Simulation summary

Formula  Symmetry  Method  Formation energy [eV/atom]
SnHfSi4O12  C2/c, #15  r2SCAN  -2.88